Calculated properties

DFT (r2SCAN) predicts that AlSb (F-43m) with Zn on 1.56% of the Al sites (2.7×10²⁰ cm⁻³) (periodic array of neutral dopants, at the undoped r2SCAN+rVV10 lattice, site symmetry -43m) (remark: not checked against measurements) has an average distance from Zn to its nearest neighbors of 2.625 Å, a shift of Zn away from its nominal lattice site of 0.00 Å and an average first-nearest-neighbor (1NN) distance at the host site prior to substitution of 2.667 Å.

r2SCAN on r2SCAN+rVV10 geometries gives an O atom (bonded to H and C, and to La of the surface; donating an H bond to O) of intact adsorbed MeOH on bare hexagonal La2O3(0001) (coverage 0.83 per nm²) (remark: at best metastable, as a reacted form is lower) a Bader effective charge of oxygen in the ground state of -1.25 e.

DD-PBE0 on HSE06 geometries predicts that the Al_{Si}-Al_{Si} complex in zircon (O₄SiZr) (charge -1, spin 1/2, about Cs symmetry, nucleus: Al with 4 O at 1.73 Å, part of the defect, 3.3 Å from the atom with the most spin) (remark: this charge is never the stable one; the isotropic part lacks core polarization) has an isotropic component of the aluminum-27 hyperfine interaction of -2.52 MHz and a b(²⁷Al) = (A_∥ − A_iso)/2 of 0.42 MHz.

transition-state theory on CCSD(T)//PBE0-D3(BJ) predicts that the gas-phase reaction SiMe3(NMe2) + HF → SiMe3F + HNMe2 (remark: not checked against measurements; the barrier from the reactants' complex may be much higher) has a log10 k_eff (s⁻¹) per molecule at 100 Pa co-reactant pressure and 200 °C of -0.2, a log10 k_eff (s⁻¹) per molecule at 100 Pa co-reactant pressure and 300 °C of 0.1 and a log10 k_eff (s⁻¹) per molecule at 100 Pa co-reactant pressure and 400 °C of 0.3.